{"compound": "AlN (aluminum nitride)", "system": "defect pair of a H interstitial defect and Hf substituting for Al, charge -1, spin 1/2, about C1 symmetry, nucleus: Al with 4 N at 1.88 to 1.90 Å, 3.2 Å from the atom with the most spin", "method": "DD-PBE0 on HSE06 geometries", "remark": "the sign means little, as η is near 1", "²⁷Al quadrupolar coupling constant [MHz]": 1.95}
{"compound": "α-aluminum oxide", "system": "defect pair of Mg substituting for Al and Ge substituting for Al, charge +1, spin 1/2, about C1 symmetry, nucleus: Al with 6 O at 1.83 to 2.01 Å, 1.85 Å from the atom with the most spin", "method": "HSE", "remark": "HSE06, which gave the structure, may spread the hole too far", "²⁷Al quadrupolar coupling constant [MHz]": 2.63, "EFG asymmetry parameter η": 0.41, "integrated spin magnetization in the atom's Voronoi volume [electrons]": -0.008, "spin-up minus spin-down s occupation in the atom's PAW sphere [electrons]": -0.003, "l = 1 component of the spin population in the atom's PAW sphere [electrons]": -0.005, "integrated d spin density inside the atomic PAW sphere [electrons]": -0.002}